DFT results

TmCrS3 in P6322 by r²SCAN, without spin-orbit coupling, averaged at 300 K, over all directions -> direction-averaged hole mass 2.87 m_e
Ni7O8 in Fm-3m, cubic by r²SCAN+U -> D_calc 6.27 g/cm^3, E_hull (compound itself excluded from the hull) -15 meV per atom